Computed values

NSnTi2 (P63/mmc) by r²SCAN → density of states N(E) averaged over approximately EF ± 0.2 eV 0.740 states/eV per atom
Mo3NiRh2 (P-6m2) by HSE06 → density of states N(E) averaged over approximately EF ± 0.2 eV 0.724 states/eV per atom
CuPZr3 (Cmcm) by PBEsol → density of states N(E) averaged over approximately EF ± 0.2 eV 0.905 states/eV per atom, arithmetic mean of the Voigt and Reuss shear moduli 34.91 GPa, Hill Young's modulus EH 95.13 GPa, νH 0.362, longitudinal sound velocity vl (polycrystalline) 5.010 km/s, vt (polycrystal) 2.327 km/s
Fe2WCSn (P4/mmm), +2% biaxial strain in the (001) plane by HISS → density of states N(E) averaged over approximately EF ± 0.2 eV 0.228 states/eV per atom, spin polarisation near the Fermi level -65.78 %, maximum site-projected spin moment 2.617 Bohr magnetons
La2InO2 (I4/mmm) by v2-sregTM → density of states N(E) averaged over approximately EF ± 0.2 eV 0.959 states/eV per atom
IrPd2 (I4/mmm) by HSE06 → density of states N(E) averaged over approximately EF ± 0.2 eV 1.102 states/eV per atom, average electron speed at the Fermi level 5.297 10⁵ m/s
Rb2TiF5 (P4/mmm) by PBEsol → density of states N(E) averaged over approximately EF ± 0.2 eV 0.285 states/eV per atom, spin polarisation near the Fermi level 100 %, maximum site-projected spin moment 0.795 Bohr magnetons
A15 Nb3Si, under biaxial strain of +2.4% in the (111) plane, other dimensions fixed by r²SCAN → density of states N(E) averaged over approximately EF ± 0.2 eV 1.315 states/eV per atom, elastic strain energy 21.96 meV/atom, mean in-plane stress σ∥ (positive = tensile) 8.778 GPa